Simulation summary

[TASK] Pd5CrP (P4/mmm), substitutional As impurity at the P site (AsP), 1 in 4: density of states within about 0.4 eV of the Fermi level = 0.571 states/eV per atom, spin polarisation near the Fermi level = 62.08 %, net spin moment of the cell = 15.28 μB, largest spin moment on one atom = 3.830 μB
[PET-OMat-S (machine-learned potential)] Rh9Ta2Pu (P-3m1): bulk modulus = 245 GPa
[DFT-HSE06] ordered Li4OBr1.5Cl0.5 (Amm2): density = 2.946 g/cm³, mean distance to the nearest neighbour = 2.141 Å, lattice constant a = 5.481 Å, lattice constant b = 5.480 Å, lattice constant c = 13.61 Å, mean distance from Br to its 9 nearest neighbours = 2.812 Å
[PET-OMat-S (machine-learned potential)] SnPt4Sc5 (P4/mmm): bulk modulus = 106 GPa
[DFT-r2SCAN] Ti5Te (Cmmm), (100) slab, 6.0 Å film: work function = 3.8 eV
[DFT-PBEsol] Au8Ni4Ca (C2/m), substitutional Pt impurity at the Au site (PtAu) (14-fold site), 1 in 16: substitution energy = 0.1 eV
[rev-vdW-DF2] hafnium disulfide, two-dimensional structure: ionization potential = 6.7 eV
[DFT-PBEsol] CoPdNi10 (Imm2), neutral Ni vacancy (site 4 of 7), 36-atom cell: density of states within about 0.4 eV of the Fermi level = 1.496 states/eV per atom, spin polarisation near the Fermi level = -68.03 %, net spin moment of the cell = 24.91 μB, largest spin moment on one atom = 1.842 μB